DFT results

Within SevenNet-l3i5 (machine-learned potential), Sr-site Ca (Ca_Sr) in SrGeOSe2 (P212121, No. 19) (1-in-8 replacement) is found to have an energy of substitution of 0.34 eV.
Within DFT (PBEsol), Bi-site W (W_Bi) (site 2 of 2) in monoclinic BaBiO3 (C2/m, No. 12) (1-in-6 replacement) is found to have an energy of substitution of -5.41 eV.
Within DFT (r2SCAN), Au substituting for Cu in Mg4CuO5 (I4/mmm) (1 in 5) is found to have an energy of substitution of 3.05 eV.
Ag-site In (In_Ag) in AuAg2Sn (P4/mmm, No. 123) (1-in-16 replacement) was studied in DFT (PBEsol) (remark: doubtful), where its energy of substitution equals 0.10 eV.
Within DFT (r2SCAN), Ir-site Pt (Pt_Ir) in IrGe4 (P3121, No. 152) (1-in-6 replacement) is found to have an energy of substitution of 0.11 eV.
Within PET-OMAD-S (machine-learned potential), P-site Si (Si_P) in Ga4PAs3 (P-4m2, No. 115) (1-in-4 replacement) is found to have an energy of substitution of 1.29 eV.
Ti substituting for Ni in NiTa2O6 (P42/mnm) (1 in 4) was studied in DFT (r2SCAN), where its energy of substitution equals -3.31 eV.
Se-site Te (Te_Se) (site 2 of 2) in Y8GaP3Se4 (R-3m, No. 166) (1-in-8 replacement) was studied in DFT-LDA (remark: doubtful: it includes the strain energy of another functional's geometry), where its energy of substitution equals 1.14 eV.